We ran r2SCAN on ordered CaCuSb0.5P0.5 (P-6m2) and found that its G-modulus is 41.8 GPa, its elastic modulus (E) is 104 GPa, its negative ratio of transverse to axial strain is 0.24, its crystallographic density Dx is 4.76 g/cc, its bulk modulus −V(∂P/∂V) is 62.5 GPa and its universal anisotropy is 0.41.
We ran r2SCAN+rVV10 on Eu3Ga2As4 (C2/c) and found that its G-modulus is 30.3 GPa, its elastic modulus (E) is 76.2 GPa, its negative ratio of transverse to axial strain is 0.26, its crystallographic density Dx is 6.54 g/cc, its bulk modulus −V(∂P/∂V) is 51.8 GPa and its universal anisotropy is 0.44. When it is measured, the density is 6.327 g/cm³ (monoclinic, single crystal, 200 K, calculated from X-ray cell).
We ran r2SCAN on W4Mo5 (I4/mmm) and found that its G-modulus is 143 GPa, its elastic modulus (E) is 368 GPa, its negative ratio of transverse to axial strain is 0.29, its crystallographic density Dx is 14.2 g/cc, its bulk modulus −V(∂P/∂V) is 295 GPa and its universal anisotropy is 0.11.
We ran r2SCAN on Nb3VMn4 (P4/mmm) and found that its G-modulus is 74.7 GPa, its elastic modulus (E) is 191 GPa, its negative ratio of transverse to axial strain is 0.28, its crystallographic density Dx is 7.91 g/cc, its bulk modulus −V(∂P/∂V) is 138 GPa and its universal anisotropy is 0.59.
We ran r2SCAN+rVV10 on CH3EuO7S (P43) and found that its G-modulus is 30.4 GPa, its elastic modulus (E) is 78.3 GPa, its negative ratio of transverse to axial strain is 0.29, its crystallographic density Dx is 3.78 g/cc, its bulk modulus −V(∂P/∂V) is 61.5 GPa and its universal anisotropy is 0.40.
We ran r2SCAN on SiBPN4 (R3) and found that its G-modulus is 94.6 GPa, its elastic modulus (E) is 248 GPa, its negative ratio of transverse to axial strain is 0.31, its crystallographic density Dx is 2.55 g/cc, its bulk modulus −V(∂P/∂V) is 221 GPa and its universal anisotropy is 3.1.
We ran r2SCAN on NdNiGe2 (Cmcm) and found that its G-modulus is 54.4 GPa, its elastic modulus (E) is 139 GPa, its negative ratio of transverse to axial strain is 0.28, its crystallographic density Dx is 7.80 g/cc, its bulk modulus −V(∂P/∂V) is 105 GPa and its universal anisotropy is 0.20.
When LaNiSb (P63mc) is calculated with r2SCAN, the G-modulus is 34.4 GPa, the elastic modulus (E) is 91.1 GPa, the negative ratio of transverse to axial strain is 0.32, the crystallographic density Dx is 7.42 g/cc, the bulk modulus −V(∂P/∂V) is 84.4 GPa and the universal anisotropy is 0.40.
We ran r2SCAN+rVV10 on SrPTe3 (P21/c) and found that its G-modulus is 13.2 GPa, its elastic modulus (E) is 34.5 GPa, its negative ratio of transverse to axial strain is 0.31, its crystallographic density Dx is 5.08 g/cc, its bulk modulus −V(∂P/∂V) is 29.5 GPa and its universal anisotropy is 0.56.
We ran r2SCAN on Ca2ScRh4Sb3 (P-4m2) and found that its G-modulus is 32.0 GPa, its elastic modulus (E) is 87.6 GPa, its negative ratio of transverse to axial strain is 0.37, its crystallographic density Dx is 7.19 g/cc, its bulk modulus −V(∂P/∂V) is 108 GPa and its universal anisotropy is 0.49.
When GdCoB4 (Pbam) is calculated with r2SCAN, the G-modulus is 175 GPa, the elastic modulus (E) is 405 GPa, the negative ratio of transverse to axial strain is 0.16, the crystallographic density Dx is 7.42 g/cc, the bulk modulus −V(∂P/∂V) is 195 GPa and the universal anisotropy is 0.21.
When CaSc2TiO6 (R3) is calculated with r2SCAN, the G-modulus is 76.4 GPa, the elastic modulus (E) is 200 GPa, the negative ratio of transverse to axial strain is 0.31, the crystallographic density Dx is 3.84 g/cc, the bulk modulus −V(∂P/∂V) is 170 GPa and the universal anisotropy is 0.31.
When ScMn6Ga6 (Imm2) is calculated with r2SCAN, the G-modulus is 64.2 GPa, the elastic modulus (E) is 154 GPa, the negative ratio of transverse to axial strain is 0.20, the crystallographic density Dx is 6.66 g/cc, the bulk modulus −V(∂P/∂V) is 84.3 GPa and the universal anisotropy is 0.11.
When Ti3CO2 (Fddd) is calculated with r2SCAN, the G-modulus is 133 GPa, the elastic modulus (E) is 334 GPa, the negative ratio of transverse to axial strain is 0.26, the crystallographic density Dx is 5.23 g/cc, the bulk modulus −V(∂P/∂V) is 230 GPa and the universal anisotropy is 0.06.
When Y6Si2C (P21/c) is calculated with r2SCAN, the G-modulus is 37.6 GPa, the elastic modulus (E) is 94.2 GPa, the negative ratio of transverse to axial strain is 0.25, the crystallographic density Dx is 4.42 g/cc, the bulk modulus −V(∂P/∂V) is 63.0 GPa and the universal anisotropy is 0.57.
When NiPtCu6 (P4/mmm) is calculated with r2SCAN, the G-modulus is 57.2 GPa, the elastic modulus (E) is 156 GPa, the negative ratio of transverse to axial strain is 0.36, the crystallographic density Dx is 11.1 g/cc, the bulk modulus −V(∂P/∂V) is 184 GPa and the universal anisotropy is 1.7.